DFT results

Crystal & Symmetry & System & Method & Remark & Result \\
\hline
germanium-I & - & N–Ga defect pair (N_Ge–Ga_Ge), charge-state-specific ground-state geometry & r2SCAN & - & trap level E_t − E_v (-1/0) 0.26 eV; pressure coefficient of the energy separation from the VBM up to the (0/-1) level 24 meV/GPa; pressure dependence of the (0/-1) level depth below E_C, d(E_C − E_T)/dP 22 meV/GPa \\
2H-aluminum nitride & - & substitutional Li on the Al site, spin-polarized, total moment 3 μB at charge state +1 and 2 μB at charge state 0, not the lowest-energy structure but a metastable one at charge state 0 & DD-r2SCAN & the spin is unsure & trap level E_t − E_v (0/+1) 1.04 eV; trap depth E_c − E_t (0/+1) 5.60 eV \\
alpha-quartz silica & No. 154 & Na–Mg defect pair (Naᵢ–Mg_Si), charge-state-specific ground-state geometry & HSEsol & not checked against measurements & trap level E_t − E_v (-1/0) 2.21 eV \\
arsenic selenide (As₂Se₃) & No. 12 & Ta interstitial & r2SCAN+rVV10 with HSE06 band edges & a lower state may be missing; the guest may have taken a host atom's site; spin-orbit coupling matters here, and is left out; less sure for a partly filled d or f shell; a charge may not be stable; this method missed its lab check & trap level E_t − E_v (+3/+4) 0.13 eV; trap depth E_c − E_t (+3/+4) 0.93 eV \\
rhombohedral YOF & R-3m & P on O's site & HSE06 & the host's gap may be too narrow; not checked against measurements & trap level E_t − E_v (+1/+5) 3.04 eV; trap depth E_c − E_t (+1/+5) 3.59 eV \\
IGZO (InGaZnO₄) & No. 10 & Sn–N defect pair (Sn_In–N_O), In and O sites in an ordered cation arrangement, the In site with 6 O neighbours (mean distance 2.19 Å), the O site with 3 In + 1 Zn (mean distance 2.12 Å), net moment of 2 μB in charge state +2 and 1 μB in charge state +1, taking the metastable configuration of charge state +1 & r2SCAN & one charge is never the lowest (negative U); the pair isn't bound at some charges; one charge would lose its carrier to a band; this method missed its lab check & trap level E_t − E_v (+1/+2) -0.36 eV; trap depth E_c − E_t (+1/+2) 2.15 eV \\
Al7 B1 N8 & No. 8 & substitutional Ag on the Al site, ordered compound, not a random alloy, Wyckoff site 4b, 4 × N at d_avg = 1.90 Å & r2SCAN with HSE06 band edges & less sure for a partly filled d or f shell; an unsure finite-size correction; may be too deep; the host's gap may be too narrow & trap level E_t − E_v (+2/+3) 0.53 eV; trap depth E_c − E_t (+2/+3) 4.56 eV \\
ordered Ga₀.₇₅Al₀.₂₅P & No. 215 & substitutional Ti on the Al site, alloy with ordered site occupancies & DD-RSH-CAM & less sure for a partly filled d or f shell; this method missed its lab check & trap level E_t − E_v (0/+1) 0.65 eV; trap depth E_c − E_t (0/+1) 1.72 eV; trap level E_t − E_v (-1/0) 1.70 eV; trap depth E_c − E_t (-1/0) 0.67 eV \\
α-aluminum oxide & - & H–Ca defect pair (Hᵢ–Ca_Al), charge-state-specific ground-state geometry & r2SCAN & not checked against measurements & trap level E_t − E_v (0/+1) 0.12 eV; pressure coefficient of the energy separation from the VBM up to the (+1/0) level 2 meV/GPa; pressure dependence of the (+1/0) level depth below E_C, d(E_C − E_T)/dP 47 meV/GPa \\
P_Se in free-standing monolayer 2H-WSe₂ under 2% biaxial compressive strain & - & - & HSE06 & depends on the cell's size; such values missed their lab check & trap level E_t − E_v (-1/0) 0.51 eV; trap depth E_c − E_t (-1/0) 1.64 eV; vacuum-aligned ε(0/-1) -4.89 eV \\
o-hafnia & No. 29 & Ta–Sc defect pair (Ta_Hf–Sc_Hf), charge-state-specific ground-state geometry & DD-r2SCAN & not checked against measurements & trap level E_t − E_v (0/+1) 1.02 eV; pressure coefficient of the energy separation from the VBM up to the (+1/0) level -2 meV/GPa; pressure dependence of the (+1/0) level depth below E_C, d(E_C − E_T)/dP 14 meV/GPa \\
Si2N2O & Cmc21 & Mn on Si's site, net spin 3 μB at charge 0 and 4 μB at charge -1 & HISS & this method missed its lab check & trap level E_t − E_v (-1/0) 2.25 eV; trap depth E_c − E_t (-1/0) 5.18 eV \\
ordered Ga₀.₂₅Al₀.₇₅P & No. 215 & substitutional Na on the Ga site, alloy with ordered site occupancies & HSE06 & - & trap level E_t − E_v (-1/0) 0.62 eV; trap depth E_c − E_t (-1/0) 1.69 eV; trap level E_t − E_v (-2/-1) 0.97 eV; trap depth E_c − E_t (-2/-1) 1.34 eV \\
an adatom of Ca on free-standing monolayer 2H-WS2 & - & - & rev-vdW-DF2 & a shallow level, mostly set by the cell's size; depends on the cell's size; such values missed their lab check & trap level E_t − E_v (0/+1) 1.30 eV; trap depth E_c − E_t (0/+1) 0.57 eV; vacuum-aligned ε(+1/0) -4.63 eV \\
rutile TiO2 & P42/mnm & Co on Ti's site, net spin 2 μB at charge +1 and 1 μB at charge 0 & HISS & one charge is never the lowest (negative U); the same atoms are lower as another defect; depends on the cell's size; the host itself traps this carrier about as well; this method missed its lab check & trap level E_t − E_v (0/+1) 1.20 eV; trap depth E_c − E_t (0/+1) 2.96 eV \\
hexagonal molybdenum ditelluride & - & Au interstitial & HSE06 & a lower state may be missing; spin-orbit coupling matters here, and is left out; less sure for a partly filled d or f shell; this method missed its lab check & trap level E_t − E_v (-1/+1) 1.02 eV; trap depth E_c − E_t (-1/+1) 0.19 eV \\